{"formula": "V12AuGa3", "sg": "Pmmm", "xc": "r²SCAN", "largest on-site spin moment (sphere-integrated) [μB]": 1.11, "average spin splitting in the highest 1 eV of occupied states [eV]": 0.028, "mean spin-splitting energy over the first 1 eV of the unoccupied bands [eV]": 0.036, "maximum spin polarisation of the current [%]": 14, "altermagnetic stabilisation energy, min E_other − min E_AM [meV per magnetic atom]": 0.3}